| Compound | Case | Functional | Remark | Barrier height ΔE‡ referenced to the adsorbed reactant state [eV] | Transition state energy ETS referenced to the non-interacting reactants [eV] | Back-reaction barrier from the surface-bound products [eV] |
|---|---|---|---|---|---|---|
| (101) face of α-cristobalite (SiO2) bearing 4.9 single silanols (≡Si–OH) per square nanometre | reaction O-SiH2(NHtBu)* + H2O2 → O-SiH(NHtBu)(OH)* + H2O (oxidant's insertion; following O-H* + SiH2(NHtBu)2 → O-SiH2(NHtBu)* + tBuNH2; the grafted Si is bonded to one O of the surface), periodic cell with a 1.63 nm² cross section | rev-vdW-DF2//r2SCAN+rVV10 | not checked against measurements | 1.00 | 0.28 | 5.50 |